compound, space group, case, method, remark, principal ¹³C hyperfine value (smallest in size) [MHz], principal ¹³C hyperfine value (middle in size) [MHz], principal ¹³C hyperfine value (largest in size) [MHz], core-polarization part of the isotropic ¹³C hyperfine coupling [MHz]
4H-SiC, #186, "Be(Si)-Ga(Si) associate, 4H polytype, charge 0, spin 1/2, on the hexagonal site of Si and the hexagonal site of Si, about C1 symmetry, nucleus: C with 3 Si at 1.85 to 1.87 Å and 1 Be at 1.89 Å, with the most spin", DFT-HSE06, not fully relaxed; probably depends on the cell's size, 0.18, 0.47, 52.4, -20.0
diamond (C), -, "substitutional vanadium, charge -1, spin 1, about Td symmetry, nucleus: C with 4 C at 1.54 Å, 3.56 Å from the atom with the most spin, mean of 6 alike", DFT-HSE06, -, -0.45, -0.46, 0.93, -0.01